Calculated properties

crystal; symmetry; case; functional; remark; result
adsorbed AsH3 on a bare monoclinic HfO2 (001) surface; -; coverage 0.95 per nm², intact; r²SCAN+rVV10; the surface is metastable, as it has a lower form; "net Bader charge on the adsorbate 0.08 e; vacuum level shift on adsorption -0.62 eV"
Ta; Im-3m; interstitial He diffusion, at the highest saddle for diffusion in three dimensions, He next to 3 Ta; r2SCAN meta-GGA; -; "shortest He-Ta distance 1.92 Å; distance of He from the nearest ideal Ta site 1.69 Å; length of He's hop 1.17 Å"